{"compound": "gas-phase dissociative ionization e⁻ + WF5(NHMe) → WF4(NHMe) + F⁺ + 2 e⁻", "method": "PBE0-D3(BJ)//ωB97X-D3(BJ)", "remark": "not checked against measurements", "thermochemical onset at 0 K [eV]": 21.77}
{"compound": "the gas-phase dissociative ionization e⁻ + W(CO)(NH3) → W(NH3) + CO⁺ + 2 e⁻", "method": "CCSD(T)//ωB97X-D3(BJ)", "remark": "not checked against measurements", "thermochemical onset at 0 K [eV]": 15.38}
{"compound": "dissociative electron attachment to gas-phase W(CF₃)Cl₅ yielding Cl⁻ and W(CF₃)Cl₄", "method": "PBE0-D3(BJ)//ωB97X-D3(BJ)", "remark": "not checked against measurements", "thermochemical onset at 0 K [eV]": -1.30}
{"compound": "the gas-phase dissociative electron attachment e⁻ + WO2H(OiPr) → WO2(OiPr) + H⁻", "method": "B2GP-PLYP-D3(BJ)//ωB97X-D3(BJ)", "remark": "not checked against measurements", "thermochemical onset at 0 K [eV]": 2.94}
{"compound": "gas-phase dissociative electron attachment e⁻ + Al(hfac) → Al⁻ + hfac", "system": "hfac: hexafluoroacetylacetonato", "method": "PBE0-D3(BJ)//ωB97X-D3(BJ)", "remark": "not checked against measurements", "thermochemical onset at 0 K [eV]": 4.67}
{"compound": "the gas-phase dissociative electron attachment e⁻ + GaMe2(GeH3) → GaMe(GeH3)⁻ + CH3", "method": "B2GP-PLYP-D3(BJ)//ωB97X-D3(BJ)", "remark": "not checked against measurements", "thermochemical onset at 0 K [eV]": 1.57}
{"compound": "gas-phase ion-pair formation e⁻ + AsCl2(OtBu) → AsCl(OtBu)⁺ + Cl⁻ + e⁻", "method": "PBE0-D3(BJ)//ωB97X-D3(BJ)", "remark": "not checked against measurements", "thermochemical onset at 0 K [eV]": 7.23}
{"compound": "Al(SH)⁺ + Cl + 2e⁻ channel in electron ionization of gaseous AlCl(SH)", "method": "B2GP-PLYP-D3(BJ)//ωB97X-D3(BJ)", "remark": "not checked against measurements", "thermochemical onset at 0 K [eV]": 11.76}
{"compound": "gas-phase dissociative ionization e⁻ + SiH3(SiMe3) → SiH2(SiMe3)⁺ + H + 2 e⁻", "method": "B2GP-PLYP-D3(BJ)//ωB97X-D3(BJ)", "remark": "not checked against measurements", "thermochemical onset at 0 K [eV]": 10.67}
{"compound": "gas-phase dissociative electron attachment e⁻ + BMe2Cl → BMe2 + Cl⁻", "method": "ωB97M-V//ωB97X-D3(BJ)", "remark": "not checked against measurements", "thermochemical onset at 0 K [eV]": 1.84}
{"compound": "gas-phase dissociative electron attachment e⁻ + GaCl2(dmp) → GaCl(dmp) + Cl⁻", "system": "dmp: 3-dimethylaminopropyl", "method": "B2GP-PLYP-D3(BJ)//ωB97X-D3(BJ)", "remark": "not checked against measurements", "thermochemical onset at 0 K [eV]": 1.19}
{"compound": "the gas-phase dissociative electron attachment e⁻ + AlCl2(OSiH3) → AlCl2 + SiH3O⁻", "method": "ωB97M-V//ωB97X-D3(BJ)", "remark": "not checked against measurements", "thermochemical onset at 0 K [eV]": 2.54}
{"compound": "gas-phase dissociative electron attachment e⁻ + GeH2Et → GeH2 + C2H5⁻", "method": "CCSD(T)//ωB97X-D3(BJ)", "remark": "not checked against measurements", "thermochemical onset at 0 K [eV]": 2.23}
{"compound": "fragmentation of gaseous HNiPr₂ into CH₃CHNHCH(CH₃)₂ and CH₃⁻ upon electron capture", "system": "parent molecule: diisopropylamine", "method": "CCSD(T)//ωB97X-D3(BJ)", "remark": "not checked against measurements", "thermochemical onset at 0 K [eV]": 3.39}
{"compound": "the gas-phase dissociative electron attachment e⁻ + CF3OCH3 → CF3OCH2⁻ (rearranged) + H", "system": "parent molecule: methyl trifluoromethyl ether", "method": "PBE0-D3(BJ)//ωB97X-D3(BJ)", "remark": "not checked against measurements", "thermochemical onset at 0 K [eV]": 2.02}
{"compound": "the gas-phase dissociative ionization e⁻ + RhBr → Rh + Br⁺ + 2 e⁻", "method": "PBE0-D3(BJ)//ωB97X-D3(BJ)", "remark": "not checked against measurements; includes a large, rough spin-orbit shift; a ground state's spin is unsure; an atom's spin-orbit lowering may be too small", "thermochemical onset at 0 K [eV]": 14.84}
{"compound": "gas-phase dissociative ionization e⁻ + Ru(allyl)Br → Ru(allyl) + Br⁺ + 2 e⁻", "method": "PBE0-D3(BJ)//ωB97X-D3(BJ)", "remark": "not checked against measurements", "thermochemical onset at 0 K [eV]": 15.44}
{"compound": "gas-phase dissociative electron attachment e⁻ + MoO2Et → MoO2⁻ + C2H5", "method": "r²SCAN-D4//ωB97X-D3(BJ)", "remark": "not checked against measurements", "thermochemical onset at 0 K [eV]": 1.03}
{"compound": "Zn(SiH₃)(g) + e⁻ → Zn(g) + SiH₃⁻(g)", "method": "CCSD(T)//ωB97X-D3(BJ)", "remark": "not checked against measurements", "thermochemical onset at 0 K [eV]": -0.81}
{"compound": "dissociative electron attachment to gas-phase WCl₂(OH) yielding Cl⁻ and WCl(OH)", "method": "ωB97M-V//ωB97X-D3(BJ)", "remark": "not checked against measurements; a ground state's spin is unsure", "thermochemical onset at 0 K [eV]": 0.53}
{"compound": "the gas-phase ion-pair formation e⁻ + CuF → Cu⁺ + F⁻ + e⁻", "method": "PBE0-D3(BJ)//ωB97X-D3(BJ)", "remark": "not checked against measurements", "thermochemical onset at 0 K [eV]": 8.71}
{"compound": "gas-phase dissociative electron attachment e⁻ + c-C3F6O → C3F5O⁻ (SMILES FC(F)(F)[C]1OC1(F)F) + F", "system": "parent molecule: hexafluoropropylene oxide", "method": "PBE0-D3(BJ)//ωB97X-D3(BJ)", "remark": "not checked against measurements", "thermochemical onset at 0 K [eV]": 2.52}
{"compound": "appearance of H⁺ from gaseous SnH₃Br under electron impact (co-products: SnH₂Br + 2 e⁻)", "method": "ωB97M-V//ωB97X-D3(BJ)", "remark": "not checked against measurements", "thermochemical onset at 0 K [eV]": 16.57}
{"compound": "RuH⁺ + F + 2e⁻ channel in electron ionization of gaseous RuHF", "method": "CCSD(T)//ωB97X-D3(BJ)", "remark": "not checked against measurements; a ground state's spin is unsure", "thermochemical onset at 0 K [eV]": 12.65}